| Formula | Space group | Case | Functional | Computed maximum gap around the Fermi energy [eV] | Computed gap between the highest occupied and lowest unoccupied levels [eV] |
|---|---|---|---|---|---|
| monoclinic HgCd4S4Se | Cm | neutral vacant S site (site 1 of 4), supercell of 30 atoms | M08-HX | 3.314 | 3.314 |
| ThCdNAs | R-3m | C substituting for N, 1 in 8 | r2SCAN+D4 | 0.855 | 0.000 |